Simulation summary

1. HNMe2 adsorbed on bare Ir(111), coverage 0.98 per nm², intact: r²SCAN+rVV10 shortest adsorbate–surface N–Ir distance 2.18 Å, maximum change in C–N bond length upon adsorption 0.026 Å